Calculated properties

With r²SCAN+rVV10, we obtain for a surface Hf atom (bonded to 6 O, and to O of the adsorbate; 1.1 Å below the adsorbate-free surface's top heavy atom) beside intact adsorbed N2O on bare, unpassivated (001) surface of the monoclinic polymorph of HfO2 (adsorbed at an areal density of 0.95/nm²) (remark: the surface is metastable, as it has a lower form) a minimum Hf–O bond length of 2.01 Å, a longest Hf–O bond length of 2.29 Å and an interatomic distance of the Hf-O bond (substrate to adsorbate) of 2.19 Å.